First-principles data

* Cu2InGaO4 (space group P-6m2): HSE m$_e$* 0.48 m_e
* Ti$_2$SrPbO$_6$ (space group P4/mmm, #123), at 4 GPa: GGA-PBEsol (remark: doubtful) m$_e$* 0.60 m_e
* InGa4P2As3 (space group Imm2): r²SCAN m$_e$* 0.07 m_e
* PbH$_3$BrClF (space group Pnma, #62): vdW-DF-cx m$_e$* 1.83 m_e
* NiSn$_2$SrF$_8$ (space group P2/m, #10): SOGGA m$_e$* 1.19 m_e
* LaAsO4 (space group I41/amd), on the lattice of LaVO4: r²SCAN m$_e$* 0.57 m_e
* C$_7$H$_6$N$_2$ (space group P2$_1$, #4), at 1.5 GPa: SCAN+rVV10 m$_e$* 2.73 m_e
* SrAg2S2 (space group P-3m1): MS0 m$_e$* 0.20 m_e
* C$_{12}$H$_8$O$_4$S$_4$ (space group C222$_1$, #20), (001)-plane biaxial strain: +1.2%: r2SCAN+D3(BJ)-ATM m$_e$* 1.93 m_e
* TeAsI (space group C2): DFT-LDA m$_e$* 0.31 m_e
* BaCs$_2$Te$_2$ (space group Ibam, #72): r²SCAN m$_e$* 0.34 m_e
* θ-Al2O3 (space group C2/m), +1.12% shear strain between [100] and [010]: GGA-PBEsol (remark: doubtful: the differences between the cells may be largely numerical noise or rounding) m$_e$* 0.37 m_e
* Ca$_2$GeO$_4$ (space group Ama2, #40): GGA-PBEsol m$_e$* 0.42 m_e
* Zr$_3$CaSrO$_8$ (space group Cm, #8): r2SCAN+rVV10 m$_e$* 1.17 m_e
* NaSnF2Br (space group P21/m): HSE m$_e$* 0.64 m_e
* ilmenite-type NbLiO$_3$ (space group R$\bar{3}$, #148), under uniaxial strain of +1.5% in the [1$\bar{1}$00] direction: r²SCAN (remark: doubtful) m$_e$* 2.57 m_e
* TiCu$_2$Te$_3$ (space group P2$_1$/m, #11): HSE06+D3(BJ) (remark: doubtful: the gap is so narrow that the bands may be inverted) m$_e$* 0.44 m_e
* WGaScO$_6$ (space group P$\bar{3}$1c, #163): r²SCAN (remark: doubtful) m$_e$* 1.00 m_e
* zinc-blende SiGe (space group F-43m): WC m$_e$* 0.27 m_e
* β-GaS (space group P6$_3$/mmc, #194): r2SCAN+D3(BJ) m$_e$* 0.45 m_e
* BaB$_2$O$_3$F$_2$ (space group P31m, #157): DFT-LDA (remark: doubtful) m$_e$* 0.50 m_e
* C$_3$H$_3$BrO$_2$ (space group Cmc2$_1$, #36), at 2 GPa: r2SCAN+D3(BJ) (remark: doubtful) m$_e$* 2.66 m_e
* Ta$_2$BaS$_6$ (space group C2/m, #12), (100)-plane biaxial strain: +1%: GGA-PBEsol m$_e$* 0.79 m_e
* Ga$_8$AsP$_3$Sb$_4$ (space group C2, #5), at the lattice parameters of Al$_8$AsP$_3$Sb$_4$: SOGGA11 (remark: doubtful) m$_e$* 0.14 m_e